First-principles data

With r2SCAN+rVV10, we obtain for the (103) surface of CdCuAgGeSe4 (I-4, No. 82) a surface formation energy of 0.5 J m⁻².
Calculations on TaVGe2 (tantalum vanadium germanide) (R3, No. 146) with r²SCAN yield a formation enthalpy of -0.3 eV/atom.
Calculations on GaCuCsAt5 (P3, No. 143) with HSE06 yield a calculated Eg^dir of 1.85 eV.
Calculations on Nb3O (niobium oxide) (R-3c, No. 167) with r²SCAN yield an atomic volume of 15 A^3/atom.